Computed values

Ti₆CN₃ in P2₁/m, #11 / PBEsol / volume 11 Å^3/atom
LaSnSbO6 in P312, (11-20) surface, 10.7 Å film / vdW-DF3-opt2 / electron affinity (EA) 4.7 eV